Computed values

When MgCdF4 (Cmmm) is calculated with DFT-LDA, the volume is 12.7 Å^3/atom.

When cubic OsGe (P2_13) is calculated with PW91, the calculated band gap is 0.36 eV.